DFT results

Formula & System & Functional & Remark & Initial-state ΔBE(O 1s) vs. the O mean in the defect-free film [eV] & Initial-state ΔBE(O 1s) vs. the same atom without the defect [eV] \\
\hline
a-InGaZnO4 obtained at a quenching rate of 270 K ps⁻¹ & O atom (neighbours Ga at 1.83 Å (which has 4 O), Zn at 2.07 Å (4 O), Zn at 2.07 Å (3 O), In at 2.14 Å (6 O); 3.06 Å from the defect) at an O vacancy (charge +2; the missing O was bonded to 1 In, 1 Ga and 1 Zn; nearest metals Zn at 2.1 Å, In at 2.5 Å, Ga at 3.0 Å, Ga at 3.1 Å and Ga at 3.5 Å) & r2SCAN & not checked against measurements; a learned potential made the glass; without the cell's charged background, about 0.2 eV higher per unit of positive charge; with the core hole its sign may differ & 0.39 & 1.14 \\